amorphous InGaZnO4 of low density (5.24 g/cm³), O atom (bonded to 2 In and 1 Ga; 3.84 Å from the defect) at an O vacancy holding one H (charge -1; as H on metal; the missing O was bonded to 1 In, 1 Ga and 1 Zn; nearest metals Zn at 1.6 Å, Ga at 2.1 Å, In at 2.7 Å, In at 3.6 Å and In at 3.7 Å) by r²SCAN (remark: such values missed their lab check; a learned potential made the glass; metals trap two of the electrons, and in HSE06 such forms are almost never as stable as charge +1; includes a lasting rearrangement of the glass) => electric quadrupole coupling constant C_Q of the O-17 nucleus 5.01 MHz, quadrupole asymmetry parameter η 0.67
amorphous multicomponent oxide with In, Ga and Zn cations in a mole ratio of 1:3:6, O atom (bonded to 2 Ga and 2 Zn; 3.65 Å from the defect) at interstitial H (charge -1; as H on metal; nearest metals Zn at 1.6 Å, Ga at 2.4 Å, Zn at 2.8 Å, Zn at 2.9 Å and Zn at 3.0 Å) by r²SCAN (remark: such values missed their lab check; a learned potential made the glass; usually not the lowest form at this charge) => electric quadrupole coupling constant C_Q of the O-17 nucleus 4.26 MHz, quadrupole asymmetry parameter η 0.60
non-crystalline In-Ga oxide of metal composition In:Ga = 3:1, O atom (bonded to 4 In; 3.28 Å from the defect) at an O vacancy (charge 0; the missing O was bonded to 2 In and 1 Ga; nearest metals Ga at 1.6 Å, In at 2.0 Å, In at 2.2 Å, Ga at 3.0 Å and In at 3.5 Å) by HSE06 on r2SCAN geometries (remark: such values missed their lab check; a learned potential made the glass; the sign means little, as η is near 1) => electric quadrupole coupling constant C_Q of the O-17 nucleus -1.73 MHz
amorphous multicomponent oxide with In, Ga and Zn cations in a mole ratio of 1:4:1, O atom (bonded to 2 Ga and 1 Zn at 1.81 to 1.92 Å), defect-free, melt-quenched sample 2 by r2SCAN with semicore states (remark: such values missed their lab check; a learned potential made the glass) => electric quadrupole coupling constant C_Q of the O-17 nucleus 4.85 MHz
amorphous multicomponent oxide with In, Ga and Zn cations in a mole ratio of 3:1:1, O atom (bonded to 3 In and 1 Ga; 2.78 Å from the defect) at an O vacancy holding one H (charge -1; as H on metal; the missing O was bonded to 2 In and 2 Zn; nearest metals Ga at 1.6 Å, In at 1.6 Å, Zn at 2.1 Å, Ga at 3.2 Å and Zn at 3.4 Å) by LAK on r2SCAN geometries (remark: such values missed their lab check; a learned potential made the glass; it may ionize in a larger cell; metals trap two of the electrons, and in HSE06 such forms are almost never as stable as charge +1; the sign means little, as η is near 1) => electric quadrupole coupling constant C_Q of the O-17 nucleus -1.16 MHz
non-crystalline Ga-Zn oxide of metal composition Ga:Zn = 5:1, O atom (bonded to 3 Ga and 1 Zn at 1.87 to 2.14 Å), defect-free, melt-quenched sample 1 by HSE06 on r2SCAN geometries (remark: such values missed their lab check; a learned potential made the glass) => electric quadrupole coupling constant C_Q of the O-17 nucleus 1.91 MHz
amorphous In-Ga-Zn oxide (In:Ga:Zn = 10:1:1), O atom (bonded to 3 In and 1 Zn; 3.09 Å from the defect) at interstitial H (charge -1; as a hydroxyl; nearest metals Zn at 2.5 Å, In at 2.6 Å, In at 2.7 Å, In at 3.4 Å and In at 3.6 Å) by HSE06 on r2SCAN geometries (remark: such values missed their lab check; a learned potential made the glass; it may ionize in a larger cell; metals trap two of the electrons, and in HSE06 such forms are almost never as stable as charge +1; includes a lasting rearrangement of the glass) => electric quadrupole coupling constant C_Q of the O-17 nucleus -2.99 MHz
amorphous In-Ga oxide (In:Ga = 1:1), O atom (bonded to 1 In and 2 Ga; 2.99 Å from the defect) at an O vacancy holding one H (charge -1; as H on metal; the missing O was bonded to 1 In and 2 Ga; nearest metals Ga at 1.9 Å, Ga at 2.1 Å, In at 2.2 Å, In at 3.5 Å and Ga at 3.7 Å) by LAK on r2SCAN geometries (remark: such values missed their lab check; a learned potential made the glass; metals trap two of the electrons, and in HSE06 such forms are almost never as stable as charge +1) => electric quadrupole coupling constant C_Q of the O-17 nucleus 4.48 MHz
amorphous In-Ga-Zn oxide (In:Ga:Zn = 2:1:3), O atom (bonded to 1 In and 3 Zn at 1.96 to 2.14 Å), defect-free, quenched sample 1 by r²SCAN (remark: such values missed their lab check; a learned potential made the glass) => electric quadrupole coupling constant C_Q of the O-17 nucleus -2.01 MHz, quadrupole asymmetry parameter η 0.35
amorphous multicomponent oxide with In, Ga and Zn cations in a mole ratio of 1:1:2, O atom (bonded to 1 Ga and 2 Zn; 2.88 Å from the defect) at an O vacancy holding one H (charge +1; as H on metal; the missing O was bonded to 1 In, 1 Ga and 2 Zn; nearest metals Zn at 1.9 Å, Ga at 1.9 Å, In at 2.2 Å, Zn at 2.4 Å and In at 3.4 Å) by HSE06 on r2SCAN geometries (remark: such values missed their lab check; a learned potential made the glass) => electric quadrupole coupling constant C_Q of the O-17 nucleus 4.85 MHz
amorphous-phase Ga$_2$O$_3$, O atom (bonded to 3 Ga; 2.98 Å from the defect) at interstitial H (charge -1; as H on metal; nearest metals Ga at 1.6 Å, Ga at 2.8 Å, Ga at 2.9 Å, Ga at 3.0 Å and Ga at 3.2 Å) by HSE06 on r2SCAN geometries (remark: such values missed their lab check; a learned potential made the glass; usually not the lowest form at this charge) => electric quadrupole coupling constant C_Q of the O-17 nucleus 4.45 MHz
amorphous In-Ga-Zn oxide (In:Ga:Zn = 4:2:3), O atom (bonded to 2 In and 2 Zn; 3.27 Å from the defect) at interstitial H (charge +1; as a hydroxyl; nearest metals Zn at 2.3 Å, Zn at 2.4 Å, Zn at 2.8 Å, In at 2.9 Å and Zn at 2.9 Å) by r²SCAN (remark: such values missed their lab check; a learned potential made the glass) => electric quadrupole coupling constant C_Q of the O-17 nucleus 2.13 MHz, quadrupole asymmetry parameter η 0.15